N12 gives tetragonal Fe<sub>8</sub>Co<sub>2</sub>Pd<sub>4</sub>CuNi (space group I4/mmm, No. 139) a total magnetic moment per atom of 1.6 Bohr magnetons per atom. HSE06 predicts that rhombohedral AlZn<sub>2</sub>SbO<sub>6</sub> (space group R3, No. 146) has a volume per atom of 10 A^3/atom. PBEsol gives monoclinic Fe<sub>2</sub>Ni<sub>3</sub> (space group C2/m, No. 12) an E<sub>form</sub> of 0.0 eV per atom. LDA predicts that a (1 0 0)-oriented tetragonal CaMgIn surface (space group P4/nmm, No. 129) (film 8.9 angstroms in thickness) (remark: doubtful: it includes the strain energy of another functional's geometry) has a surface energy σ of 0.8 J/m².